First-principles data

Pt4Zn3Al (space group I4/mmm) by DFT-PBEsol => lowest optical phonon at the zone centre (negative if imaginary) 71.02 cm⁻¹
In3Al2P4Sb (space group R3m) by r²SCAN+rVV10 => formation energy -0.37 eV per atom
Ga3Al2N4P (space group Cm), biaxially strained by +2% in the (010) plane by DFT-PBEsol => volume 12.8 Å³ per atom
ZnAl2SnN4 (space group I-4) by TM => theoretical band gap 1.81 eV
WTaAl6 (space group C2/m) by DFT-PBEsol => lowest optical phonon at the zone centre (negative if imaginary) 97.37 cm⁻¹
Ta2MoPd (space group P4/mmm) by DFT-r2SCAN => density of states within about 0.2 eV of the Fermi level 0.790 states/eV per atom, mean Fermi velocity 4.373 10⁵ m/s, Drude plasma energy (mean over directions) 5.336 eV, Drude plasma energy (in the basal plane) 5.045 eV, Drude plasma energy (along c) 5.874 eV, resistivity times mean free path, ρλ (mean over directions) 8.843 10⁻¹⁶ Ω m²
ZrPd2In (space group P63/mmc) by DFT-r2SCAN => density of states within about 0.2 eV of the Fermi level 0.591 states/eV per atom
Na3Ir3Se5S (space group Cm) by DFT-PBEsol => volume 19.8 Å³ per atom
Ba2LaTaO6 (space group C2/m), external pressure of 10 GPa by DFT-HSE06 => lattice constant a 10.27 Å, lattice constant b 5.929 Å, lattice constant c 6.057 Å, density 7.614 g/cm³, mean distance to the nearest neighbour 2.133 Å, shortest distance from La to its first shell of neighbours 2.330 Å
Na3Ba3AsSb2 (space group P-62m) by DFT-r2SCAN => lowest optical phonon at the zone centre (negative if imaginary) 67.92 cm⁻¹
Zr2Ti2GeSi (space group P4mm) by DFT-HSE06 => density of states within about 0.2 eV of the Fermi level 0.665 states/eV per atom
Mg2NiIr (space group Fm-3m) by DFT-r2SCAN => formation energy -0.28 eV per atom
LaHgS2 (space group Pmma) by r²SCAN+SOC => volume 25.3 Å³ per atom
PtCuAl2 (space group Fm-3m) by DFT-r2SCAN => bulk modulus 173 GPa
Ba10CaLa (space group I4/mmm) by PET-MAD-S 1.6 (machine-learned potential) (remark: doubtful: the cell and its end members may not have kept one structure) => energy of mixing from Ba5Ca and Ba5La in the P4/mmm structure 6.915 meV/atom
CsKIn2Pb2 (space group P4mm), [100], [001] shear strain component = +2.25% by MACE-MPA-0 (machine-learned potential) => energy relative to the unstrained cell 0.388 meV/atom, shear stress 0.140 GPa